Crystal; Space group; System; Theory; Remark; Result
glassy InGaZnO4; -; "O atom (bonded to 3 In and 1 Zn; 2.76 Å from the defect) at interstitial H (charge -1; as H on metal; nearest metals Zn at 1.7 Å, In at 1.9 Å, Zn at 2.7 Å, In at 2.9 Å and Ga at 3.3 Å)"; r2SCAN meta-GGA; "not checked against measurements; a learned potential made the glass; usually not the lowest form at this charge; includes a lasting rearrangement of the glass; without the cell's charged background, about 0.2 eV higher per unit of positive charge; with the core hole its sign may differ"; "initial-state ΔBE(O 1s) vs. the O mean in the defect-free film -0.06 eV; initial-state O 1s core-level binding energy shift relative to the same atom in the defect-free structure -0.24 eV"
the reaction CH2NH2* → CHNH2* + H* on Ru(10-15); -; -; harmonic transition-state theory on r²SCAN+rVV10//rev-vdW-DF2; the same calculation in rev-vdW-DF2 missed its lab check on barriers; "log10 k_fwd (s⁻¹) at 200 °C 7.4; log10 k_fwd (s⁻¹) at 300 °C 8.3; log10 k_fwd (s⁻¹) at 400 °C 9.0; log10 kb (s⁻¹ per site, unit coverages) at 300 °C 6.8"
α-cristobalite SiO2(101) with 4.9 single silanols per nm²; -; Al atom (bonded to C, and to O of the surface) of intact adsorbed AlMe, coverage 0.61 per nm²; r²SCAN+rVV10; -; "interatomic distance between bonded Al and C atoms 2.00 Å; interatomic distance of the Al-O bond (adsorbate to substrate) 2.23 Å; height above the topmost non-hydrogen atom of the adsorbate-free surface 1.0 Å"
Si dangling bond with threefold C back-bonding near the nitrided SiO2/4H-SiC interfaces on the polar c-plane faces; -; 0.7 Å into the 4H-SiC from interface 1, the Si face, (0001), of 4H-SiC against nitrided SiO2, total charge 0, reaction: Si• + H2 → Si-H + H; r²SCAN+rVV10; "one path at one site in one model; the end was held apart, and is no minimum; the same calculation in HSE06 missed its lab check"; EFS relative to neutral DB + H2(g) 0.64 eV
amorphous HfO2 with 6.7 OH per nm²; -; "reaction O-[C4H12NSi]* + Hf(MeCp)2Me(OMe) → O-Hf(MeCp)2(OMe)* + [C4H12NSi]Me (Hf(MeCp)2Me(OMe) = methoxo(methyl)bis(methylcyclopentadienyl)hafnium) at a full inhibitor layer of bis(dimethylamino)dimethylsilane (bound by SiMe2(NMe2)2 + H* → SiC4H12N* + C2H7N; 1.7 per nm²), 1.19 nm² cell, gas at 10 Pa"; transition-state theory on HSE06-D3(BJ)//r²SCAN+rVV10; "not checked against measurements; from a constrained structure, not a true saddle; one patch of a glass that a learned potential made; other bonds change too; the final products' energy is unknown; with estimated vibrations"; "log10 of the net rate per site in s⁻¹ at 150 °C, ignoring competing reactions -43.3; log10 of the net rate per site in s⁻¹ at 250 °C, ignoring competing reactions -35.8; log10 of the net rate per site in s⁻¹ at 350 °C, ignoring competing reactions -30.7"
amorphous Al2O3 with 7.2 OH per nm²; -; "reaction O-[C3H9Si]* + MoO2Cl2 → O-MoO2Cl* + [C3H9Si]Cl at a full inhibitor layer of hexamethyldisilazane (bound by SiMe3(NHSiMe3) + H* → SiC3H9* + SiC3H11N; 2.7 per nm²), less one molecule per cell,, 1.11 nm² cell"; HSE06-D3(BJ)//r²SCAN+rVV10; "not checked against measurements; one patch of a glass that a learned potential made; the slab has a lower form"; "ETS relative to the separated reactants 0.07 eV; activation barrier relative to the adsorbed state 1.33 eV; final-state energy with products adsorbed, relative to reactants at infinite separation -0.93 eV; overall reaction energy, separated reactants to separated products -0.33 eV"
diamond cubic Si; Fd-3m; Pt on Si's site, net spin 0 μB at charge +2 and 1 μB at charge +1; HSE06 hybrid DFT; -; "total mass-weighted distortion ΔQ (+2/+1) 2.16 amu^½ Å; max. atomic displacement, +2/+1 0.11 Å"
bare Cu(111); -; "pentakis(dimethylamido)tantalum adsorbed on a full inhibitor layer of acetic acid (bound by AcOH → C2H3O2* + ½ H2; 6.7 per nm²), 1.48 nm² cell"; rev-vdW-DF2//r²SCAN+rVV10; not checked against measurements; molecular E_ads, negative for exothermic adsorption -0.50 eV
zinc-blende InAs; F-43m, cubic; Si-on-As substitution, 1×10²⁰ cm⁻³ of defects in the -1 charge state, neglecting phonon-carrier scattering; HSE06 (partly with r²SCAN force constants) + T-matrix and Boltzmann transport; "the same calculation in r2SCAN missed its lab check on dopants that give free carriers; the defect's scattering is probably a little low"; "average phonon-defect scattering rate at 0.5 THz due to force-constant changes only 0.0040 ns⁻¹; average phonon-defect scattering rate at 1 THz due to force-constant changes only 0.17 ns⁻¹; average phonon-defect scattering rate at 1.5 THz due to force-constant changes only 8.0 ns⁻¹; average phonon-defect scattering rate at 2 THz due to force-constant changes only 6.4 ns⁻¹"
amorphous Si3N4 with 4.3 NH2 and 4.3 NH per nm²; -; reaction N-H* + hexyne → N-(hexyne·H)* (hexyne = 3-hexyne), 1.16 nm² cell, gas at 10 Pa; transition-state theory on optB88-vdW//r²SCAN+rVV10; "r2SCAN+rVV10 missed its lab check on sticking probabilities; its edge-sharing tetrahedra may be unusually reactive; one patch of a glass that a learned potential made; the slab has a lower form"; "activation energy for reaction out of the adsorbed state from the Arrhenius equation at 250 °C 1.86 eV; base-10 logarithm of the unimolecular rate constant from the adsorbed state in s⁻¹ at 250 °C -6.8; log10 kr (reverse reaction, kr in s⁻¹) at 250 °C -10.7; log10 of the reactive sticking coefficient at 250 °C -16.1"
SiO2-on-silicon system with (110) substrate orientation; -; "Si atom (bonded to 1 O at 1.67 Å and 3 Si at 2.35 to 2.37 Å; 4.4 Å from the defect's centre; 0.6 Å into the Si from the interface) at interstitial H (charge -1; 4.5 Å into the Si from the interface) in a stack"; r²SCAN ΔSCF on HSE06 geometries; "atoms' shifts narrowly missed their lab check; one small model of the interface; the frozen core made Si's shifts 12% too large in test molecules"; ΔBE(Si 2p) vs. the interior mean of defect-free Si 0.50 eV